DFT-r2SCAN gives orthorhombic CGe₃Si₂ (space group Imm2) a formation energy from the elements of 0.19 eV per atom.
DFT (LDA) gives cubic GaGe₃Ta₁₂ (space group Fm-3) (remark: doubtful: it includes the strain energy of another functional's geometry) a formation energy from the elements of -0.12 eV per atom.
DFT-r2SCAN gives monoclinic C₄Hf₂NbTi (space group C2/m) (remark: doubtful: it includes the strain energy of another functional's geometry) a formation energy from the elements of -1.00 eV per atom.
LAK gives V10B4PbSi (space group I422) (remark: doubtful: it includes the strain energy of another functional's geometry) a formation energy from the elements of -0.45 eV per atom.
PET-OMat-S+D3(BJ) (machine-learned potential) predicts that monoclinic S₄Se₂Sn₃ (space group Cm) has a formation energy from the elements of -0.48 eV per atom.
DFT-r2SCAN gives θ-TaN (space group P-6m2) a formation energy from the elements of -1.35 eV per atom. In the lab, TaN (hexagonal) shows a formation enthalpy of -251 kJ/mol (298 K).
MACE-MPA-0 (machine-learned potential) gives orthorhombic Hf₂MoSe₈W (space group Pmm2) (remark: doubtful: it includes the strain energy of another functional's geometry) a formation energy from the elements of -0.84 eV per atom.
DFT-PBEsol predicts that an atomically thin sheet of Pt₂SSe₄TeTi has a formation energy from the elements of -0.53 eV per atom.